When the reaction O-[C3H9Si]* + Ru(EtCp)2 → O-Ru(EtCp)* + [C3H9Si]EtCp (Ru(EtCp)2 = bis(ethylcyclopentadienyl)ruthenium) at a full inhibitor layer of (dimethylamino)trimethylsilane (bound by SiMe3(NMe2) + H* → SiC3H9* + C2H7N; 2.8 per nm²) on a-SiO2 with a surface OH coverage of 4.1 per nm² (at a gas pressure of 10 Pa, in a 1.45 nm² simulation cell) is calculated with transition-state theory on r2SCAN+rVV10 (remark: not checked against measurements; from a constrained structure, not a true saddle; one patch of a glass that a learned potential made; the slab has a lower form; with estimated vibrations), the log10 of the prefactor of the reaction from the adsorbed state in s⁻¹ (250 °C) is 11.1 and the log10 of the rate constant of the reaction from the adsorbed state in s⁻¹ (250 °C) is -35.9. We ran transition-state theory on r2SCAN+rVV10 on the reaction RuO4 → RuO4* (in which the surface's Si-N bond parts) at a full inhibitor layer of methanesulfonic acid (bound by MeSO3H + NH2* → CH3SO3* + NH3; 3.4 per nm²) on amorphous Si3N4 with surface densities of 4.3 NH2 and 4.3 NH per nm² (at a gas pressure of 10 Pa, in a 1.16 nm² simulation cell) (remark: not checked against measurements; a structure isn't fully relaxed; from a constrained structure, not a true saddle; its edge-sharing tetrahedra may be unusually reactive; its electronic state is in doubt; one patch of a glass that a learned potential made; other bonds change too; the slab has a lower form; with estimated vibrations) and found that its log10 of the prefactor of the reaction from the adsorbed state in s⁻¹ (250 °C) is 12.3 and its log10 of the rate constant of the reaction from the adsorbed state in s⁻¹ (250 °C) is -41.4. We ran transition-state theory on r2SCAN+rVV10 on the reaction HfCpCl3 → Hf(C5H5)Cl2* + Cl* (HfCpCl3 = trichloro(cyclopentadienyl)hafnium) at a full inhibitor layer of acetic acid (bound by AcOH → C2H3O2* + ½ H2; 7.6 per nm²), less one molecule per cell, on bare Ru(0001) surface (at a gas pressure of 10 Pa, in a 1.57 nm² simulation cell) (remark: not checked against measurements; from a constrained structure, not a true saddle; the inhibitors move aside, over an unknown barrier; with estimated vibrations) and found that its log10 of the prefactor of the reaction from the adsorbed state in s⁻¹ (250 °C) is 11.8 and its log10 of the rate constant of the reaction from the adsorbed state in s⁻¹ (250 °C) is -14.1. When the reaction Mo(NtBu)2(NMe2)2 → Mo(NtBu)(NMe2)2* + NtBu* (Mo(NtBu)2(NMe2)2 = bis(tert-butylimido)bis(dimethylamido)molybdenum) at a full inhibitor layer of 3-hexyne (bound by hexyne → C6H9* + ½ H2; 3.4 per nm²) on bare W(110) (1.48 nm² cell, gas at 10 Pa) is calculated with transition-state theory on r2SCAN+rVV10 (remark: not checked against measurements; from a constrained structure, not a true saddle; its electronic state is in doubt; with estimated vibrations), the log10 of the prefactor of the reaction from the adsorbed state in s⁻¹ (250 °C) is 9.2 and the log10 of the rate constant of the reaction from the adsorbed state in s⁻¹ (250 °C) is -64.2. When the reaction O-H* + HfCl4 → O-HfCl3* + HCl at a full inhibitor layer of ethanethiol (bound by EtSH + OH* → C2H5S* + H2O; 3.3 per nm²), less one molecule per cell, on a-HfO2 with a surface OH coverage of 6.7 per nm² (at a gas pressure of 10 Pa, in a 1.19 nm² simulation cell) is calculated with transition-state theory on r2SCAN+rVV10 (remark: not checked against measurements; one patch of a glass that a learned potential made; with estimated vibrations), the log10 of the prefactor of the reaction from the adsorbed state in s⁻¹ (250 °C) is 13.1 and the log10 of the rate constant of the reaction from the adsorbed state in s⁻¹ (250 °C) is -2.4. We ran transition-state theory on r2SCAN+rVV10 on the reaction pyrrole → C4H4N* + H* (by C-H scission, with the H going to the surface's N) on pristine (100) surface of TiN (at a gas pressure of 10 Pa, in a 1.16 nm² simulation cell) (remark: this method missed its lab check on sticking probabilities; its electronic state is in doubt; with estimated vibrations) and found that its log10 of the prefactor of the reaction from the adsorbed state in s⁻¹ (250 °C) is 12.5 and its log10 of the rate constant of the reaction from the adsorbed state in s⁻¹ (250 °C) is 1.7. We ran transition-state theory on r2SCAN+rVV10 on the reaction [C6H6N]* + Ru(tmm)(CO)3 → [C6H6N]Ru(tmm)(CO)2* + CO (Ru(tmm)(CO)3 = tricarbonyl(trimethylenemethane)ruthenium) at a full inhibitor layer of aniline (bound by aniline + OH* → C6H6N* + H2O; 4.5 per nm²) on a-Al2O3 with a surface OH coverage of 7.2 per nm² (at a gas pressure of 10 Pa, in a 1.11 nm² simulation cell) (remark: not checked against measurements; from a constrained structure, not a true saddle; one patch of a glass that a learned potential made; the slab has a lower form; with estimated vibrations) and found that its log10 of the prefactor of the reaction from the adsorbed state in s⁻¹ (250 °C) is 12.0 and its log10 of the rate constant of the reaction from the adsorbed state in s⁻¹ (250 °C) is -56.3.